First-principles data

At the HSE06, with r2SCAN's spin-orbit correction level, La2MoO6 (I41/acd) shows a computed band gap in the photodiode of 4.00 eV.
According to HSE06, without spin-orbit coupling, Zn2Al2S5 (P21) has a computed band gap in the photodiode of 4.30 eV.
According to HSE06, without spin-orbit coupling, gamma-B has a computed band gap in the photodiode of 2.21 eV.
At the HSE06, with r2SCAN's spin-orbit correction level, Cs2Se3 (Cmc21) shows a computed band gap in the photodiode of 1.63 eV.
According to HSE06, with r2SCAN's spin-orbit correction, Nb3SBr4Cl3 (P3m1) (wavelength: 355, thickness: 2000, diameter: 50, bias: 3, gap: HSE06, bands: semilocal) has a computed band gap in the photodiode of 1.61 eV.
At the HSE06, with r2SCAN's spin-orbit correction level, CaGeTe2 (Pm) shows a computed band gap in the photodiode of 1.15 eV.
At the HSE06, with r2SCAN's spin-orbit correction and a shift set by hand level, defect chalcopyrite HgIn2Te4 (I-4) (wavelength: 670, thickness: 2500, diameter: 30, bias: 5, gap: HSE06, bands: semilocal, hole mobility: 15, shift: 0.8) (remark: with an input set by hand) shows a computed band gap in the photodiode of 1.84 eV.
At the HSE06, with r2SCAN's spin-orbit correction level, La3Al5O12 garnet (wavelength: 165, thickness: 2000, diameter: 80, bias: 5, gap: HSE06, bands: semilocal) shows a computed band gap in the photodiode of 5.23 eV.
According to HSE06, with r2SCAN's spin-orbit correction, Sr4CaO5 (R-3m) (wavelength: 248, thickness: 2000, diameter: 50, bias: 3, gap: HSE06, bands: semilocal) has a computed band gap in the photodiode of 4.81 eV.
At the HSE06, with r2SCAN's spin-orbit correction level, BaAlBO4 (R3) (wavelength: 430, thickness: 400, diameter: 20, bias: 0.8, gap: HSE06, bands: semilocal) shows a computed band gap in the photodiode of 6.04 eV.
According to HSE06, with r2SCAN's spin-orbit correction, SrYCuS3 (Pnma) (wavelength: 220, thickness: 2000, diameter: 50, bias: 3, gap: HSE06, bands: semilocal) has a computed band gap in the photodiode of 2.23 eV.
According to HSE06, with r2SCAN's spin-orbit correction, kesterite Cu2ZnSiTe4 (wavelength: 630, thickness: 500, diameter: 5, bias: 0, gap: HSE06, bands: semilocal) has a computed band gap in the photodiode of 1.11 eV.
At the HSE06, with r2SCAN's spin-orbit correction level, Ag6Si2O7 (P2/c) shows a computed band gap in the photodiode of 1.59 eV.
According to HSE06, without spin-orbit coupling, MgBeS2 (I-42d) has a computed band gap in the photodiode of 4.15 eV.
According to HSE06, with r2SCAN's spin-orbit correction, Na3Zn2SbO6 (C2/m) has a computed band gap in the photodiode of 4.00 eV.
According to HSE06, with r2SCAN's spin-orbit correction, Rb4Hf3S14 (C2/c) has a computed band gap in the photodiode of 2.85 eV.
At the HSE06, with r2SCAN's spin-orbit correction level, Tl2CdSiTe4 (I-42m) shows a computed band gap in the photodiode of 0.83 eV.
At the HSE06, with r2SCAN's spin-orbit correction level, Ba4PtO6 (R-3c) shows a computed band gap in the photodiode of 3.40 eV.
According to HSE06, with r2SCAN's spin-orbit correction, HgZn2Se3 (Imm2) has a computed band gap in the photodiode of 1.27 eV.
At the HSE06, with r2SCAN's spin-orbit correction level, ZnSnSbP (Cc) shows a computed band gap in the photodiode of 0.85 eV.
According to HSE06, without spin-orbit coupling, monazite-type CaSO4 has a computed band gap in the photodiode of 8.21 eV.
According to HSE06, with r2SCAN's spin-orbit correction, BiZrO4 (P-1) has a computed band gap in the photodiode of 2.26 eV.
At the HSE06, with r2SCAN's spin-orbit correction level, wallisite TlPbCuAs2S5 shows a computed band gap in the photodiode of 2.09 eV.
According to HSE06, with r2SCAN's spin-orbit correction, Sr3SbBr3 (Pm-3m) has a computed band gap in the photodiode of 2.08 eV.
According to HSE06, with r2SCAN's spin-orbit correction, PbBi2Se4 (R-3m) has a computed band gap in the photodiode of 0.27 eV.
At the HSE06, with r2SCAN's spin-orbit correction level, CuHg2AlS4 (I-4) shows a computed band gap in the photodiode of 1.35 eV.
At the HSE06, with r2SCAN's spin-orbit correction level, InAlSeS2 (Cc) (wavelength: 193, thickness: 2000, diameter: 80, bias: 5, gap: HSE06, bands: semilocal) shows a computed band gap in the photodiode of 2.72 eV.
According to HSE06, with r2SCAN's spin-orbit correction, Bi2ZnF8 (C2/m) has a computed band gap in the photodiode of 5.42 eV.
At the HSE06, with r2SCAN's spin-orbit correction level, ScInSe2 (R-3m) shows a computed band gap in the photodiode of 0.46 eV.
At the HSE06, with r2SCAN's spin-orbit correction level, γ-Mg2GeO4 shows a computed band gap in the photodiode of 5.21 eV.
According to HSE06, with r2SCAN's spin-orbit correction, PbHfS3 (Pnma) has a computed band gap in the photodiode of 1.68 eV.
According to HSE06, with r2SCAN's spin-orbit correction, LaTeI (Pnma) (wavelength: 193, thickness: 2000, diameter: 50, bias: 3, gap: HSE06, bands: semilocal) has a computed band gap in the photodiode of 2.55 eV.